DFT results

Within r²SCAN (on a learned potential's structures, which DFT didn't relax again where its forces were small, with any size correction from that potential's own relaxations), Ti2La2O7 pyrochlore (ion: O, by: vacancy, directions: 3) is found to have a migration barrier for O by vacancies in all three directions of 0.36 eV.